DFT results

At the r2SCAN level, an O atom (bonded to 4 In; 3.58 Å from the defect) at an O vacancy (charge +2; the missing O was bonded to 1 In and 2 Ga; nearest metals In at 2.1 Å, Ga at 2.6 Å, Ga at 2.7 Å, Zn at 3.2 Å and In at 3.3 Å) in amorphous multicomponent oxide with In, Ga and Zn cations in a mole ratio of 2:1:1 (remark: such values missed their lab check; a learned potential made the glass) shows an electric quadrupole coupling constant C_Q of the O-17 nucleus of -2.39 MHz and an EFG asymmetry parameter η of 0.43.

At the r2SCAN level, (0001) cleavage of rhombohedral alumina in R-3c (corundum-type, cut across the 0.48 Å interlayer gap, Al/Al terminations) shows a rigid-body separation energy E_sep at a crack opening of 1.05 Å of 4.641 J m⁻², a rigid-body separation energy E_sep at a crack opening of 1.4 Å of 5.851 J m⁻², a rigid-body separation energy E_sep at a crack opening of 1.9 Å of 6.903 J m⁻², a rigid-body separation energy E_sep at a crack opening of 2.6 Å of 7.586 J m⁻², a rigid-body separation energy E_sep at a crack opening of 3.6 Å of 7.910 J m⁻² and an ideal work of separation (rigid, fully separated) of 8.011 J m⁻².

At the r2SCAN level, an O atom (bonded to 1 In and 2 Ga; 3.43 Å from the defect) at an O vacancy (charge +2; the missing O was bonded to 1 In and 2 Ga; nearest metals Ga at 1.9 Å, Ga at 2.2 Å, In at 2.3 Å, Zn at 2.8 Å and Zn at 2.9 Å) in glassy InGaZnO4 (remark: not checked against measurements; a learned potential made the glass; without the cell's charged background, about 0.2 eV higher per unit of positive charge; with the core hole its sign may differ) shows an O 1s binding energy shift without final-state effects, relative to the O average in the defect-free film of 0.17 eV and an initial-state O 1s core-level binding energy shift relative to the same atom in the defect-free structure of -0.25 eV.

At the HSE06 ΔSCF on r2SCAN+rVV10 geometries level, a B atom (bonded to 3 F, and to O of the surface) of intact adsorbed BF3 on Si(100)-(2×1) with one OH and one H coadsorbed on each dimer in a non-alternating arrangement along the row (surface coverage 0.85 nm⁻²) (remark: not checked against measurements) shows a B 1s core-level shift with respect to B bound to 3 F atoms in gaseous BF3 of -3.88 eV.

According to PBEsol, site-exchange disorder in cubic AlIr in Pm-3m (chemical long-range order 0.75 on a scale from 0 for random to 1 for ordered) (remark: a cell changed shape, which a film might not allow) has a shortest Al–Al distance of 2.49 angstrom, a shortest Al–Ir distance of 2.35 angstrom and a shortest Ir–Ir distance of 2.59 angstrom.

According to PBEsol, RhGe in Pnma (r2SCAN structure, axes b < a < c) has an areal ballistic conductance for transport normal to the (111) plane of 0.651 ×10¹⁵ S/m².

At the RPBE ΔSCF on r2SCAN+rVV10 geometries level, a C atom (bonded to H and 2 C; one of 2 alike) of intact adsorbed MgCp2 on bare Mo(110) (coverage 0.89 per nm²) (remark: not checked against measurements; partly dissociated, with a bond stretched by over 18%) shows a core-level C 1s binding-energy shift (relative to C bonded to H, 2 C and Mg in gaseous MgCp2, after adding the adsorbate-free surface's work function) of -1.19 eV.

According to harmonic transition-state theory on RPBE//rev-vdW-DF2, the reaction Ir(C2H4)* → Ir* + C2H4* on Ir(211) has a log10 of the forward rate coefficient in s⁻¹ at 200 °C of 3.5, a log10 of the forward rate coefficient in s⁻¹ at 300 °C of 5.0, a log10 of the forward rate coefficient in s⁻¹ at 400 °C of 6.1 and a lg(k_rev/s⁻¹) at 300 °C, site-normalised, unit coverages of 7.1.

At the r2SCAN+rVV10//rev-vdW-DF2 level, CH3C(O)O adsorbed on the Cu(111) surface (remark: the same calculation in rev-vdW-DF2 missed its lab check) shows an E_form (ref. CH4(g), H2O(g), H2(g)) of 1.74 eV.

According to LAK on r2SCAN geometries, a Zn atom (bonded to 4 O; 3.53 Å from the defect) at an O vacancy holding one H (charge -1; as H on metal; the missing O was bonded to 2 In and 2 Zn; nearest metals Zn at 1.6 Å, In at 1.9 Å, Zn at 2.3 Å, In at 2.8 Å and Zn at 3.5 Å) in amorphous multicomponent oxide with In, Ga and Zn cations in a mole ratio of 1:1:2 (remark: such values missed their lab check; a learned potential made the glass; metals trap two of the electrons, and in HSE06 such forms are almost never as stable as charge +1) has a zinc-67 quadrupolar coupling C_Q of 27.5 MHz.

According to r2SCAN, V_O near the interface of HfO2/SiO2 on Si0.75Ge0.25(001) pseudomorphically strained to Si (2.6 Å into the amorphous SiO2 from interface 1, the upper (001) face of Si0.75Ge0.25 against SiO2, total charge 0, reaction: among the atoms of Si-Si + H2, a step that breaks H-H and forms Hf-O, Si-H and Si-H) (remark: one path at one site in one model; the reactants have a lower arrangement; not checked against measurements) has an energy of the initial state with respect to the neutral site plus free H2 of 0.23 eV.

At the optB88-vdW//rev-vdW-DF2 level, CoO(CH2CHCH2)(ads) → Co(CH2CHCH2)(ads) + O(ads) on the Co(0001) surface (remark: the same calculation in rev-vdW-DF2 missed its lab check) shows a reaction barrier measured from the adsorbed reactant of 0.36 eV.

At the ωB97M-V//ωB97X-D3(BJ) level, gaseous IrHCl⁺ (triplet, cation of: chlorohydridoiridium) (remark: the singlet is spin-contaminated, so the true gap is probably about twice this) shows a singlet energy relative to the triplet (without ZPE) of 0.28 eV.

At the r2SCAN level, Li and P co-doped wurtzite AlN (12.5% and 12.5% of cation sites, respectively) (stress-free, Al36Li6P6N48 SQS supercell, one configuration) (remark: the same calculation in HSE06 missed its lab check) shows a computed E_g (counting any defect levels) of 1.01 eV.

According to HSE06, a hafnium vacancy (V_Hf) in ferroelectric orthorhombic hafnium oxide (-1 charge state, S = 1/2, symmetry close to C1) (remark: the state is in doubt; the electron may be partly the host's own) has a N↑ − N↓ summed over all Hf atoms of 0.01 electrons and a N↑ − N↓ summed over all O atoms of 0.99 electrons.

According to r2SCAN, a single N-for-O substitution in an amorphous oxide with cation composition In:Ga:Zn = 1:2:1 (at an O position whose bonds measured 1.82 and 1.90 Å to Ga and 2.20 Å to In before the defect was introduced) (remark: a learned potential made the glass; not checked against measurements, and a related check on crystals missed; one site in one model) has a (+1/-1) thermodynamic transition level above the valence band edge of 0.80 eV.